DFT results

| Crystal | Symmetry | Case | Method | Remark | WF [eV] |
|---|---|---|---|---|---|
| Hf4ZrSTe9 | - | neutral Te vacancy (site 7 of 9) in a sheet, 30-atom cell | GAM | doubtful | 4.4 |
| Nb3Ru4Cu | I4/mmm | (100) surface, 4.4 Å film | r2SCAN | - | 4.5 |
| tetragonal BaIr4Ge6 (001) | I-42m | 13.4 Å film | r2SCAN | - | 3.8 |
| tetragonal Mn2Fe3Pd3Ni2 (110) | P4mm | 5.7 Å film | HSEsol | not the ground state | 4.4 |
| tetragonal ZrTi2In5 (100) | I4/mmm | 8.5 Å film | HSEsol | - | 4.3 |
| monoclinic IrPtGe2 (010) | P21/m | 5.5 Å film | PBEsol | - | 4.8 |
| Nb2CSe2 | P-3m1 | sheet, 1 layer | LDA | - | 5.3 |
| SrRh2As2 | P21/c | (001) surface, 16.7 Å film | r²SCAN+SOC | - | 4.2 |